r²SCAN gives the Va(Hg)^0 defect (site 2 of 3) in HgCdTe2 [Pm, monoclinic] (24-atom cell) an average outward displacement of the defect's nearest neighbors of -0.218 Å and a largest host-atom relaxation distance of 0.251 Å.